| compound | space group | functional | density of states within about 0.2 eV of the Fermi level [states/eV per atom] | spin polarisation near the Fermi level [%] | largest spin moment on one atom [μB] |
|---|---|---|---|---|---|
| FeCoNi2 | Pmm2 | DFT (LDA) | 0.811 | -55.88 | 2.713 |